{"compound": "CuY3Mg3Si2", "space_group": "P-62m", "method": "LDA", "formation enthalpy [eV per atom]": -0.57}
{"compound": "Ag3P", "space_group": "Pm-3m", "method": "revTPSS", "formation enthalpy [eV per atom]": 0.41}
{"compound": "InHgPTe", "space_group": "R3m", "method": "HSE06", "remark": "doubtful: it includes the strain energy of another functional's geometry", "formation enthalpy [eV per atom]": -0.24}
{"compound": "RuRhCo", "space_group": "P3m1", "method": "PET-OMat-S (machine-learned potential)", "formation enthalpy [eV per atom]": 0.06}
{"compound": "GaSc3O", "space_group": "Pm-3m", "method": "r2SCAN", "formation enthalpy [eV per atom]": -1.66}
{"compound": "Sc4SiO8", "space_group": "C2/m", "method": "LDA", "remark": "doubtful: it includes the strain energy of another functional's geometry", "formation enthalpy [eV per atom]": -3.71}
{"compound": "Al3Ag2CuY3", "space_group": "P-62m", "method": "vdW-DF3-opt1", "remark": "doubtful: it includes the strain energy of another functional's geometry", "formation enthalpy [eV per atom]": -0.50}
{"compound": "BeLi2Si", "space_group": "F-43m", "method": "r2SCAN", "formation enthalpy [eV per atom]": -0.19}
{"compound": "Cs3AsF6", "space_group": "Fm-3m", "method": "PBEsol", "formation enthalpy [eV per atom]": -2.52}
{"compound": "SnCa2O4", "space_group": "I4/mmm", "method": "PBEsol", "formation enthalpy [eV per atom]": -2.45}
{"compound": "Zn4CdS2Se3", "space_group": "Imm2", "method": "PBEsol", "formation enthalpy [eV per atom]": -0.69}
{"compound": "Cd7MgS5Se3", "space_group": "P3m1", "method": "r2SCAN", "formation enthalpy [eV per atom]": -0.87}
{"compound": "MgPd6Ga", "space_group": "P4/mmm", "method": "vdW-DF2", "formation enthalpy [eV per atom]": -0.42}
{"compound": "CaTa2O6", "space_group": "P4/mmm", "method": "revTPSS", "formation enthalpy [eV per atom]": -2.93}
{"compound": "Cu3TeF8", "space_group": "C222", "method": "r2SCAN", "formation enthalpy [eV per atom]": -1.63}
{"compound": "Pb7S2SeTe4", "space_group": "R3m", "method": "N12", "remark": "doubtful: it includes the strain energy of another functional's geometry", "formation enthalpy [eV per atom]": -0.36}